Calculated properties

* Sr5P3 (#193): r²SCAN+rVV10 heat of formation -1.22 eV per atom
* Hg2Cl5 (#15): r²SCAN+rVV10 principal component of the electric field gradient at the mercury site -55.6 ×10²¹ V/m², EFG asymmetry parameter η at the Hg site 0.03, absolute value of eQV_zz/h at the mercury nucleus 520 MHz, maximum mercury nuclear quadrupole resonance (NQR) frequency 260 MHz